DFT results

PW6B95-D3(BJ)//ωB97X-D3(BJ) run on reactant complex of the gas-phase ligand exchange Sb(N(CH3)2)3 + AlCl3 → Sb(N(CH3)2)2Cl + Al(N(CH3)2)Cl2, spin multiplicity 1 (remark: not checked against measurements) finished: 298 K enthalpy referenced to the isolated reactants = -189.8 kJ mol⁻¹
PBE0-D3(BJ)//ωB97X-D3(BJ) run on reactant complex for gas-phase oxidative addition of HBr to Ru(CO)3 to give RuHBr(CO)3, spin multiplicity 1 (remark: not checked against measurements) finished: 298 K enthalpy referenced to the isolated reactants = -77.2 kJ mol⁻¹
PW6B95-D3(BJ)//ωB97X-D3(BJ) run on product complex of the gas-phase ligand exchange MoO2F2 + Al(N(CH3)2)3 → MoO2(N(CH3)2)F + Al(N(CH3)2)2F, spin multiplicity 1 (remark: not checked against measurements) finished: 298 K enthalpy referenced to the isolated reactants = -271.6 kJ mol⁻¹
r2SCAN-D4//ωB97X-D3(BJ) run on reactant complex of the gas-phase protolysis Sc(Me-amd)3 + CH3OH → Sc(Me-amd)2(CH3O) + HMe-amd, singlet; HMe-amd: N,N'-dimethylacetamidine, Me-amd: N,N'-dimethylacetamidinate (remark: not checked against measurements) finished: 298 K enthalpy referenced to the isolated reactants = -54.8 kJ mol⁻¹
PBE0-D3(BJ)//ωB97X-D3(BJ) run on post-reaction complex of the gas-phase protolysis InCl3 + HBr → InBrCl2 + HCl, spin multiplicity 1 (remark: not checked against measurements) finished: 298 K enthalpy referenced to the isolated reactants = -49.7 kJ mol⁻¹
PW6B95-D3(BJ)//ωB97X-D3(BJ) run on reactant complex of the gas-phase protolysis MoHCp2(OH) + H2O → MoCp2(OH)2 + H2, spin multiplicity 1 (remark: not checked against measurements) finished: 298 K enthalpy referenced to the isolated reactants = -42.8 kJ mol⁻¹
ωB97M-V//ωB97X-D3(BJ) run on reactant complex of the gas-phase abstraction Ti(CH3)2Cp2 + O → Ti(CH2)(CH3)Cp2 + OH, spin multiplicity 3 (remark: not checked against measurements) finished: 298 K enthalpy referenced to the isolated reactants = -7.2 kJ mol⁻¹
PBE0-D3(BJ)//ωB97X-D3(BJ) run on pre-reactive complex for the protonolysis reaction Sc(OH)Br2 + H2O → Sc(OH)2Br + HBr in the gas phase, spin multiplicity 1 (remark: not checked against measurements) finished: 298 K enthalpy referenced to the isolated reactants = -111.0 kJ mol⁻¹
PBE0-D3(BJ)//ωB97X-D3(BJ) run on intermediate in the gas-phase exchange of ligands between W(CH3)6 and AlH3 to give WH(CH3)5 and AlH2(CH3), on the singlet surface, new bonds made with the old ones still present (remark: not checked against measurements) finished: 298 K enthalpy referenced to the isolated reactants = -117.0 kJ mol⁻¹
PW6B95-D3(BJ)//ωB97X-D3(BJ) run on product complex of the gas-phase reaction MoH2Cp2 + SiH(NH2)3 → MoH3Cp + Si(NH2)3(cyclo[CHCHCHCHCH]), singlet; second reactant: a molecular model of a hydride on nitride; surface modeled: silicon nitride (remark: not checked against measurements) finished: 298 K enthalpy referenced to the isolated reactants = 70.2 kJ mol⁻¹
r2SCAN-D4//ωB97X-D3(BJ) run on post-reaction complex of the gas-phase protolysis Pt(CH3O)F5 + CH3OH → Pt(CH3O)2F4 + HF, spin multiplicity 3 (remark: not checked against measurements; a species has a lower, rearranged form; strong spin-orbit coupling is left out) finished: 298 K enthalpy referenced to the isolated reactants = -137.6 kJ mol⁻¹
ωB97M-V//ωB97X-D3(BJ) run on an intermediate of the gas-phase ligand exchange Mo(CH2CHCH2)Cp(CO)2 + AlH(CH3)2 → MoHCp(CO)2 + Al(CH2CHCH2)(CH3)2, singlet, with both the old and the new bonds (remark: not checked against measurements) finished: 298 K enthalpy referenced to the isolated reactants = -42.3 kJ mol⁻¹
ωB97M-V//ωB97X-D3(BJ) run on reactant complex of the gas-phase abstraction SiH(N(CH3)2)3 + Cl → SiH(N(CH2)(CH3))(N(CH3)2)2 + HCl, S = 1/2 (remark: not checked against measurements) finished: 298 K enthalpy referenced to the isolated reactants = -85.7 kJ mol⁻¹
r2SCAN-D4//ωB97X-D3(BJ) run on reactant complex of the gas-phase reaction Ru(C2H5)Cp(CO)2 + Si(NH2)(OSiH3)3 → Ru(NH2)Cp(CO)2 + Si(OSiH3)3(CH2CH3), singlet; second reactant: a molecular model of an amino group on oxide; surface modeled: silicon oxynitride (remark: not checked against measurements) finished: 298 K enthalpy referenced to the isolated reactants = -24.3 kJ mol⁻¹
PW6B95-D3(BJ)//ωB97X-D3(BJ) run on reactant complex of the gas-phase protolysis Cu(P(CH3)3)(acac) + HCl → Cu(P(CH3)3)Cl + Hacac, singlet; Hacac: acetylacetone (enol), acac: acetylacetonate (remark: not checked against measurements) finished: 298 K enthalpy referenced to the isolated reactants = -55.2 kJ mol⁻¹
PW6B95-D3(BJ)//ωB97X-D3(BJ) run on gas-phase HfH2I2···AlH3 adduct formed prior to ligand exchange to HfH3I and AlH2I, spin multiplicity 1 (remark: not checked against measurements) finished: 298 K enthalpy referenced to the isolated reactants = -190.7 kJ mol⁻¹
PW6B95-D3(BJ)//ωB97X-D3(BJ) run on gas-phase WO(CH3)2F2···Al(CH3)3 adduct formed prior to ligand exchange to WO(CH3)3F and Al(CH3)2F, spin multiplicity 1 (remark: not checked against measurements) finished: 298 K enthalpy referenced to the isolated reactants = -57.9 kJ mol⁻¹
r2SCAN-D4//ωB97X-D3(BJ) run on the product complex of the gas-phase ligand exchange Rh(acac)(cod) + BCl3 → Rh(cod)Cl + BCl2OC(CH3)(CHC(CH3)(O)), singlet; acac: acetylacetonate, cod: 1,5-cyclooctadiene (remark: not checked against measurements) finished: 298 K enthalpy referenced to the isolated reactants = -135.4 kJ mol⁻¹